Simulation summary

* Nb4AuSiC2 (space group P-6m2): MACE-MPA-0 (machine-learned potential) elastic constant C44 88.12 GPa, Poisson's ratio (Hill average) 0.324, longitudinal speed of sound in a polycrystal 5.549 km/s, transverse speed of sound in a polycrystal 2.833 km/s, elastic Debye temperature 386.9 K